Mo1 Nb1 S2 Se2 (P-6m2) by GFN1-xTB (tight binding) (remark: doubtful: it relaxed to a cell whose proportions differ from the given one's by over 8%) -> density of states within about 0.2 eV of the Fermi energy 0.860 states/eV per atom
As2 B1 In2 Sb1 (Imm2) by HISS+SOC -> calculated band gap 0.96 eV
Al4 As1 P3 (P3m1) by GW (G0W0 from PBE) -> calculated direct gap E_g,dir 2.869 eV
C1 Si3 (Imm2), (001) in-plane biaxial strain of -1.5% by vdW-DF3-opt2 -> density of states within about 0.2 eV of the Fermi energy 0.179 states/eV per atom, strain energy 4.846 meV/atom, mean in-plane stress (negative in compression) -3.182 GPa